We ran DFT-LDA on BiSbSTe₂ (R3m) (remark: doubtful: the gap is so narrow that the bands may be inverted) and found that its hole eff. mass (directional harmonic avg.) is 0.067 m_0.

We ran DFT (r2SCAN) on a sheet of Sn4TeS3Se4 (P3m1) (1 layer) and found that its hole eff. mass (directional harmonic avg.) is 0.440 m_0.

When a 2D sheet of Sn₃SSe₅ (Cm) (layer count 1) is calculated with DFT-LDA, the hole eff. mass (directional harmonic avg.) is 0.381 m_0.

We ran DFT (PBE) on indium gallium aluminum oxide (InGa₂AlO₆) (Cm) and found that its hole eff. mass (directional harmonic avg.) is 2.872 m_0.

We ran DFT (PBE) on strontium molybdenum ruthenium oxide (Sr₂MoRuO₆) (I4/m) (remark: doubtful) and found that its hole eff. mass (directional harmonic avg.) is 2.035 m_0.

We ran PBE+D3(BJ) on 3R-MoSSe (R3m) and found that its hole eff. mass (directional harmonic avg.) is 0.764 m_0.

We ran DFT (PBE) on SnGeSi₈C₁₀ (C222) (remark: doubtful) and found that its hole eff. mass (directional harmonic avg.) is 0.506 m_0.

When SnGeSeTe (Pmc21) is calculated with rev-vdW-DF2, the hole eff. mass (directional harmonic avg.) is 0.304 m_0.

When SnMg₂GeO₆ (R3) is calculated with DFT (PBE) (remark: doubtful), the hole eff. mass (directional harmonic avg.) is 2.262 m_0.

We ran DFT (r2SCAN) on ordered InP₀.₇₅As₀.₂₅ (Cm) and found that its hole eff. mass (directional harmonic avg.) is 0.163 m_0.

We ran DFT-LDA on a 2D sheet of ordered MoS₁.₅Te₀.₅ and found that its hole eff. mass (directional harmonic avg.) is 1.490 m_0.

We ran GFN1-xTB (tight binding) on SiGe₅C₆ (P31m) and found that its hole eff. mass (directional harmonic avg.) is 0.425 m_0, its modulus of rigidity (Hill average) is 99.29 GPa, its isotropic Young's modulus in the Voigt–Reuss–Hill (VRH) scheme is 246.1 GPa, its highest Γ-point phonon frequency of the simulation cell is 897.9 cm⁻¹, its energy relative to the composition-weighted average of GeC and SiC in their P6̄m2 forms is -29.92 meV atom⁻¹ and its Poisson's ratio (Hill) is 0.239.